[r2SCAN+rVV10] short-circuited asymmetric capacitor of tetragonal BaTiO3 (001) (P4mm) on SrRuO3(001) with SrO termination, topped by Al(001), 17 cation planes thick, ending in TiO2, cubic perovskite SrRuO3 and fcc Al strained to fit the film, abrupt single-domain model, polarized away from the top interface, reached by spontaneous reversal from the opposite polarity, at the interface that the polarization points away from (remark: not checked against measurements; an electrode reconstructed): N_contacts/A for O(film)–Al(electrode) = 12.7 per nm², shortest O(film)–Al(electrode) distance = 1.88 Å, average contact length d_avg from oxygen in the film to aluminum in the electrode = 1.88 Å, N_contacts/A for Ti(film)–Al(electrode) = 25.4 per nm², shortest Ti(film)–Al(electrode) distance = 2.91 Å, average contact length d_avg from titanium in the film to aluminum in the electrode = 2.92 Å